Calculated properties

Within GGA-PBEsol, a neutral Mo-on-Ir antisite defect in Mo6IrCu (space group Pm-3) (32-site supercell) is found to have a density of states within about 0.4 eV of the Fermi level of 0.929 states/eV per atom.
A neutral W vacancy in NbVW (space group Imma) (36-site supercell) was studied in SOGGA11, where its density of states within about 0.4 eV of the Fermi level equals 0.810 states/eV per atom.